Calculations on Ru2 Ta1 Tm1 (space group Fm-3m) with DFT (r2SCAN) yield a density of 13.62 g/cm^3, an energy relative to competing phases of 49 meV atom⁻¹ and a DOS(EF) of 0.123 per eV per atom.
Calculations on lithium hydroxide (space group Ama2) with r2SCAN+rVV10 yield a density of 1.75 g/cm^3, an energy relative to competing phases of -73 meV atom⁻¹ and a cohesion energy of 3.94 eV atom⁻¹. As measured, LiOH (P4/nmm) has a density of 1.45 g/cm³ (298 K) and a cohesive energy of 266.48 kcal/mol (single crystal, atomization enthalpy at 298.15 K).
With DFT-PBE, we obtain for B6 Hf1 Ta2 (space group P6/mmm) a density of 11.82 g/cm^3, an energy relative to competing phases of -1 meV atom⁻¹, a cohesion energy of 7.46 eV atom⁻¹ and a DOS(EF) of 0.23 per eV per atom.
With r2SCAN+U, we obtain for As1 Cr4 O16 Sb3 (space group Pmm2) a density of 5.95 g/cm^3 and an energy relative to competing phases of 13 meV atom⁻¹.
With DFT (r2SCAN), we obtain for Al5 Cu1 La2 Pd2 (space group Ibam) a density of 5.80 g/cm^3, an energy relative to competing phases of 29 meV atom⁻¹, a cohesion energy of 4.49 eV atom⁻¹ and a DOS(EF) of 0.47 per eV per atom.
Calculations on Fe1 P1 Sc1 (space group Pnma) with DFT (r2SCAN) yield a density of 5.05 g/cm^3, a cohesion energy of 5.09 eV atom⁻¹ and a DOS(EF) of 0.193 per eV per atom.
With r2SCAN+D4, we obtain for Br12 Si5 (space group R3) a density of 3.36 g/cm^3 and an energy relative to competing phases of 19 meV atom⁻¹.
With DFT-PBE, we obtain for Al1 O1 Sc3 (space group Pm-3m) a density of 3.50 g/cm^3, a cohesion energy of 5.24 eV atom⁻¹ and a DOS(EF) of 0.68 per eV per atom.
With hybrid DFT (HSE06), we obtain for Bi1 K1 Zn1 (space group P63/mmc) a density of 5.09 g/cm^3 and an energy relative to competing phases of -77 meV atom⁻¹.
Calculations on C4 Cu1 Na1 Sr1 (space group Cm) with DFT (r2SCAN) yield a density of 3.11 g/cm^3, an energy relative to competing phases of 188 meV atom⁻¹ and a cohesion energy of 5.20 eV atom⁻¹.
Calculations on (AsH2Cl)(PH2Cl) (space group P1) with r2SCAN+D4 yield a density of 2.16 g/cm^3 and an energy relative to competing phases of 128 meV atom⁻¹.
With DFT-PBE, we obtain for Mg2 N3 Ta1 (space group Imm2) a density of 7.06 g/cm^3, an energy relative to competing phases of 25 meV atom⁻¹ and a cohesion energy of 5.56 eV atom⁻¹.